Computed values

[r²SCAN+rVV10] TiCrC2 [R-3m, no. 166]: E_surf for the lowest-energy termination of the most easily formed face = 1.76 J m-2, Φ (lowest-energy face, lowest-energy termination) = 4.40 eV
[r²SCAN+rVV10] diphosphorus triselenide [P21/c, no. 14]: elastic shear modulus = 12 GPa, tensile modulus = 31 GPa
[the study of adsorption in BEEF-vdW (on RPBE's structures)] Li3Au2In3 [R3m], (01-15) surface: standard deviation σ_BEEF of the binding energy of adsorbed COOH = 0.26 eV
[r²SCAN] Ti4ON3 [Pm-3m, no. 221]: mass density = 5.45 g/cc, energy relative to the most stable decomposition products = 59 meV atom⁻¹, atomization energy per atom = 6.58 eV atom⁻¹, Fermi-level density of states = 0.47 per eV per atom
[r²SCAN] InV2O6 [C2/m], (201) surface: γ_surf = 0.8 J m-2
[the study of adsorption in HSE06 (starting from r²SCAN+rVV10's structures)] Ag3MnF7 [Cm, no. 8], (010) surface plane: CO adsorption energy (HSE06) = -0.93 eV
[HSE] Sc2GeTe4 [C2/m, no. 12]: ΔH_f = -1.0 eV atom⁻¹
[r²SCAN] NiAs-type titanium monoantimonide, (10-12) surface plane: vacuum work function = 4.1 eV